Simulation summary

formula & symmetry & case & method & result \\
\hline
trigonal ordered Ge$_{0.75}$Si$_{0.25}$ & P3m1 & +2.4% [1$\bar{1}$00] uniaxial strain & DFT (PBEsol) & average volume per atom 22.5 Å3/atom \\
trigonal ZrCrMo$_4$N$_6$ & P3m1 & - & DFT-LDA & electronic DOS in a window of about ±0.4 eV centered on the Fermi energy 0.521 states/eV per atom; spin polarization near the Fermi level 10.49 %; largest on-site spin moment 1.184 μ_B \\